The (11$\bar{2}$0) face of trigonal MgGeN$_2$ (magnesium germanium nitride) (P3m1) (d$_{slab}$ = 4.8 Å) was studied in DFT-PBEsol, where its E$_{vac}$ − E$_{CBM}$ equals 4.35 eV.
The (110) face of cubic NaLiSiH$_6$ (F$\bar{4}$3m) (d$_{slab}$ = 10.0 Å) was studied in HSE06@PBE, where its E$_{vac}$ − E$_{CBM}$ equals 2.61 eV.
Within DFT (r2SCAN), the (11-20) surface of NaCoOTe (R3m) (4.9 Å film) (remark: doubtful: the cells may differ in a second way, such as a distortion that only some of them made, so their differences needn't come from the stated change) is found to have an E$_{vac}$ − E$_{CBM}$ of 3.79 eV.
Within revPBE+D3, a 2D sheet of 2H beta-gallium selenide (2 layers thick) is found to have an E$_{vac}$ − E$_{CBM}$ of 3.59 eV. In the lab, GaSe (phase not stated) shows an electron affinity of 3.35 eV.
Within HSE06@PBE, the (010) face of monoclinic ordered Ga$_{0.75}$Al$_{0.25}$P$_{0.5}$As$_{0.5}$ (Cm) (d$_{slab}$ = 8.0 Å) is found to have an E$_{vac}$ − E$_{CBM}$ of 3.79 eV.
The (100) face of tetragonal ordered Hf$_{0.5}$Ti$_{0.5}$O$_2$ (I$\bar{4}$m2) (d$_{slab}$ = 5.8 Å) was studied in PW91 (remark: doubtful: the cells may differ in a second way, such as a distortion that only some of them made, so their differences needn't come from the stated change), where its E$_{vac}$ − E$_{CBM}$ equals 4.13 eV.
Within PBEsol+D3(BJ), the (100) face of orthorhombic Ga$_2$NAs (Pmn2$_1$) (d$_{slab}$ = 7.1 Å) is found to have an E$_{vac}$ − E$_{CBM}$ of 4.01 eV.
A 2D sheet of ordered Sn$_{0.5}$Ge$_{0.5}$Te$_{0.5}$Se$_{0.5}$ was studied in DFT-PBE (remark: doubtful), where its E$_{vac}$ − E$_{CBM}$ equals 3.66 eV.
Within DFT-PBEsol, the (100) face of orthorhombic Bi$_2$Se$_3$ (bismuth(III) selenide) (Pnma) (d$_{slab}$ = 11.7 Å) is found to have an E$_{vac}$ − E$_{CBM}$ of 4.36 eV.
A 2D sheet of 2H-tin disulfide (1L) was studied in PBE0@PBE, where its E$_{vac}$ − E$_{CBM}$ equals 4.60 eV. When SnS2 (P-3m1) is measured, the electron affinity is 4.16 eV (single crystal, 300 K, slight surface contamination, possible band bending, XPS and IPES).
The (11-20) surface of Ga2AlPAs2 (P3m1) (5.9 Å film) was studied in HSE06@PBE, where its E$_{vac}$ − E$_{CBM}$ equals 4.74 eV.
The (11$\bar{2}$0) face of hexagonal CaIn$_2$P$_2$ (P6$_3$/mmc) (d$_{slab}$ = 4.0 Å) was studied in r2SCAN+D4, where its E$_{vac}$ − E$_{CBM}$ equals 3.44 eV.
A 2D sheet of GeC (germanium carbide) was studied in DFT-PBE, where its E$_{vac}$ − E$_{CBM}$ equals 2.42 eV.
A (100) film of InGaAlAs3 (about 8 Å thick ({100} on the underlying tetragonal axes), with Sb for the outermost As) was studied in DFT (LDA), where its E$_{vac}$ − E$_{CBM}$ equals 4.03 eV.
Within DFT-PBE, the (100) surface of Y2Si3N4O3 (P-421m) (11.5 Å film) is found to have an E$_{vac}$ − E$_{CBM}$ of 2.91 eV.
The (100) surface of SnSiO4 (P-421m) (4.5 Å film) was studied in PBEsol+D3(BJ), where its E$_{vac}$ − E$_{CBM}$ equals 5.45 eV.